DFT results

Q: What does r2SCAN give for cleavage fracture on a (0001) plane decorated with Cu_Ru substitutional defects in ruthenium (P6₃/mmc) (Cu in the uncleaved crystal, Cu areal density 15.79 nm⁻², i.e. 1 per 2D primitive cell, uncharged cell, interlayer spacing 2.13 Å at the cut)?
A: The Bader charge of Cu is 0.05 e, the shortest Cu-Ru distance is 2.648 Å and the expansion normal to the sheet is -0.13 Å.

Q: What does harmonic transition-state theory on optB88-vdW//rev-vdW-DF2 give for CH₃CH₂I* → CH₂CH₂I* + H* on Ir(111) precovered with 11.6 F/nm² (1.03 nm² surface supercell) (remark: the same calculation in rev-vdW-DF2 missed its lab check on clean surfaces' barriers; any barrier to entering the layer is left out)?
A: The log10 of the reaction probability per collision from the gas (300 °C, if the layer doesn't block it) is 0.0.